fully passivated Si(100)-2×1 with one OH on each dimer atom along one side of the row and one H on each along the other, band of the Si-O stretch of O bonded to Mo and Si (mixed with the Mo-O stretch of O bonded to Mo and Si; bend of OH bonded to Si; one mode per cell) at the reacting site after the step O-H* + MoO2Cl2 → O-MoO2Cl* + HCl, simulation cell of 1.2 nm² by r2SCAN+rVV10 (remark: not checked against measurements; this method's intensities are noisy on Si and Ge, and weak ones by twofold or more; the product may have lower forms) → infrared band strength per cell for out-of-plane polarisation 31 km/mol
α-cristobalite SiO2(101) with 4.9 NH2 per nm², band of the Si-N stretch of NH2 bonded to Si (mixed with the motion of the slab's own bonds; 3 modes per cell) at the reacting site before the step N-H* + Hf(NEtMe)4 → N-Hf(NEtMe)3* + HNEtMe, 1.6 nm² cell by rev-vdW-DF2 (remark: not checked against measurements; one of several forms of this termination) → infrared band strength per cell for out-of-plane polarisation 140 km/mol